Computed values

F/Cu(100) with 23.7 F atoms nm⁻² adsorbed on the originally clean surface, removal of one surface atom as CuF2(g), surface unit cell of 1.01 nm² | RPBE//r²SCAN+rVV10 (remark: not checked against measurements; a rebuilt layer, which a real surface needn't reach; an upper bound) | lowest removal energy found among the sites, with any ligands supplied by the surface 1.20 eV
initially bare hexagonal La2O3(0001), after adsorbing 7.5 HF per nm², removal of one surface atom as H2O(g), 1.20 nm² cell | rev-vdW-DF2//r²SCAN+rVV10 (remark: not checked against measurements; a rebuilt layer, which a real surface needn't reach; an upper bound) | lowest removal energy found among the sites, with any ligands supplied by the surface 2.35 eV
2D MoS2 (one monolayer thick) after uptake of 8.6 Cl atoms per nm², removal of one surface atom as MoCl5(g), surface unit cell of 1.40 nm² | RPBE//r²SCAN+rVV10 (remark: not checked against measurements; a rebuilt layer, which a real surface needn't reach; an upper bound) | lowest removal energy found among the sites, with any ligands supplied by the surface 0.17 eV
fluorinated (111) facet of bixbyite-structured Y2O3 carrying 3.1 bridging fluorine atoms per square nanometer, after taking up 1.0 HF per square nanometer, removal of one surface atom as YF3(g), surface unit cell of 1.94 nm² | rev-vdW-DF2//r²SCAN+rVV10 (remark: not checked against measurements; an upper bound) | lowest removal energy found among the sites, with any ligands supplied by the surface 7.66 eV
C54-TiSi2(001), restructured from the clean surface, after adsorbing 3.8 O per nm², removal of one surface atom as SiO(g), surface unit cell of 1.57 nm² | rev-vdW-DF2//r²SCAN+rVV10 (remark: not checked against measurements; a rebuilt layer, which a real surface needn't reach; an upper bound) | lowest removal energy found among the sites, with any ligands supplied by the surface 3.49 eV
Si(100)-p(2×2) + 3.4 I/nm², adsorbed on the bare buckled-dimer surface, removal of one surface atom as SiI(g), surface unit cell of 1.18 nm² | HSE06//r²SCAN+rVV10 (remark: not checked against measurements; an upper bound) | lowest removal energy found among the sites, with any ligands supplied by the surface 5.75 eV
GaAs (110) surface, bare before adsorption, with 13.3 × 10¹⁴ H atoms/cm² adsorbed, removal of one surface atom as GaH3(g), surface unit cell of 1.35 nm² | HSE06//r²SCAN+rVV10 (remark: not checked against measurements; a rebuilt layer, which a real surface needn't reach; an upper bound) | lowest removal energy found among the sites, with any ligands supplied by the surface 2.11 eV
β-phase Si3N4(0001) with 6.0 OH and 6.0 NH per nm² and 2.7 HF per nm² adsorbed on it, removal of one surface atom as NH3(g), surface unit cell of 1.50 nm² | rev-vdW-DF2//r²SCAN+rVV10 (remark: not checked against measurements; a rebuilt layer, which a real surface needn't reach; an upper bound; the starting surface has a lower form) | lowest removal energy found among the sites, with any ligands supplied by the surface 0.57 eV
originally bare cubic-phase TaN(100) in which 2.6 N per nm² were replaced by 3 Cl apiece, removal of one surface atom as TaCl5(g), surface unit cell of 0.77 nm² | rev-vdW-DF2//r²SCAN+rVV10 (remark: not checked against measurements; an upper bound; r2SCAN+rVV10's magnetism here may be an artefact; the starting surface has a lower form) | lowest removal energy found among the sites, with any ligands supplied by the surface 6.14 eV
Ge(111):Cl with one Cl on every top-layer Ge atom, plus 1.6 adsorbed Cl per nm², removal of one surface atom as GeCl2(g), surface unit cell of 1.25 nm² | rev-vdW-DF2//r²SCAN+rVV10 (remark: not checked against measurements; a rebuilt layer, which a real surface needn't reach; an upper bound) | lowest removal energy found among the sites, with any ligands supplied by the surface 0.84 eV
surface formed by adsorbing HF on bare rutile SnO2(110) at an areal density of 7.0 nm⁻², removal of one surface atom as H2O(g), surface unit cell of 1.29 nm² | RPBE//r²SCAN+rVV10 (remark: not checked against measurements; an upper bound; sensitive to the slab's thickness) | lowest removal energy found among the sites, with any ligands supplied by the surface 0.39 eV
W(110) with 3.5 × 10¹⁴ F atoms/cm² adsorbed onto its 0.5 ML (2×1) phase of threefold-hollow O, removal of one surface atom as W(g), surface unit cell of 1.13 nm² | r²SCAN+rVV10 (remark: not checked against measurements; an upper bound) | lowest removal energy found among the sites, with any ligands supplied by the surface 9.68 eV
S/Nb(110) with 3.3 S atoms nm⁻² adsorbed on the originally clean surface, removal of one surface atom as Nb(g), surface unit cell of 0.92 nm² | r²SCAN+rVV10 (remark: not checked against measurements; an upper bound) | lowest removal energy found among the sites, with any ligands supplied by the surface 7.98 eV
Cl/Au(100) with 8.9 Cl atoms nm⁻² adsorbed on the originally clean surface, removal of one surface atom as AuCl3(g), surface unit cell of 1.34 nm² | rev-vdW-DF2//r²SCAN+rVV10 (remark: not checked against measurements; a rebuilt layer, which a real surface needn't reach; an upper bound) | lowest removal energy found among the sites, with any ligands supplied by the surface 1.78 eV
initially bare rutile GeO2(110), after replacing 8.4 O per nm² by 2 F each, removal of one surface atom as GeF4(g), 1.07 nm² cell | r²SCAN+rVV10 (remark: not checked against measurements; an upper bound; sensitive to the slab's thickness) | lowest removal energy found among the sites, with any ligands supplied by the surface 1.28 eV
initially clean m-WO3(001) with an adsorbed HCl density of 1.8 × 10¹⁴ cm⁻², removal of one surface atom as H2O(g), surface unit cell of 1.08 nm² | rev-vdW-DF2//r²SCAN+rVV10 (remark: not checked against measurements; an upper bound) | lowest removal energy found among the sites, with any ligands supplied by the surface 1.23 eV
4H-SiC(11-20), clean before adsorbing 0.9 S nm⁻², removal of one surface atom as Si(g), surface unit cell of 1.07 nm² | r²SCAN+rVV10 (remark: not checked against measurements; an upper bound) | lowest removal energy found among the sites, with any ligands supplied by the surface 8.01 eV
(10-10) surface of GaN, capped with one F per top-layer Ga and one H per top-layer N, after removal of 6.1 N per nm² with 3 F put in place of each, removal of one surface atom as GaF3(g), surface unit cell of 0.99 nm² | RPBE//r²SCAN+rVV10 (remark: not checked against measurements; an upper bound) | lowest removal energy found among the sites, with any ligands supplied by the surface 0.71 eV
initially clean a-Al2O3 after O → 2 Cl exchange at 5.4 O sites per nm², removal of one surface atom as AlCl3(g), surface unit cell of 1.11 nm² | rev-vdW-DF2//r²SCAN+rVV10 (remark: not checked against measurements; a rebuilt layer, which a real surface needn't reach; an upper bound; one patch of a glass that a learned potential made) | lowest removal energy found among the sites, with any ligands supplied by the surface 2.37 eV
diamond(100)-(2×1), with one H on each dimer atom, after replacing 4.0 H per nm² by Cl, removal of one surface atom as CCl(g), surface unit cell of 1.01 nm² | RPBE//r²SCAN+rVV10 (remark: not checked against measurements; an upper bound) | lowest removal energy found among the sites, with any ligands supplied by the surface 8.14 eV
initially bare Si0.5Ge0.5(100)-p(2×2) with buckled dimers after adsorption of 8.2 Cl per nm², removal of one surface atom as SiCl2(g), surface unit cell of 1.23 nm² | HSE06//r²SCAN+rVV10 (remark: not checked against measurements; a rebuilt layer, which a real surface needn't reach; an upper bound; one random arrangement of the alloy) | lowest removal energy found among the sites, with any ligands supplied by the surface 2.48 eV
ZrN (100) surface, bare before adsorption, with 9.5 × 10¹⁴ O atoms/cm² adsorbed, removal of one surface atom as ZrO2(g), surface unit cell of 0.84 nm² | RPBE//r²SCAN+rVV10 (remark: not checked against measurements; a rebuilt layer, which a real surface needn't reach; an upper bound; the slab may be too thin) | lowest removal energy found among the sites, with any ligands supplied by the surface 7.84 eV
SrO-terminated, hydroxylated and reconstructed tetragonal SrTiO3(001) surface with two-Sr-bridging OH and lattice OH, after uptake of 6.6 HF per nm², removal of one surface atom as TiF4(g), surface unit cell of 1.21 nm² | r²SCAN+rVV10 (remark: not checked against measurements; a rebuilt layer, which a real surface needn't reach; an upper bound) | lowest removal energy found among the sites, with any ligands supplied by the surface 6.99 eV
initially bare MgO(100) surface at HCl coverage of 8.5 nm⁻², removal of one surface atom as H2O(g), surface unit cell of 1.41 nm² | HSE06//r²SCAN+rVV10 (remark: not checked against measurements; a rebuilt layer, which a real surface needn't reach; an upper bound) | lowest removal energy found among the sites, with any ligands supplied by the surface 2.53 eV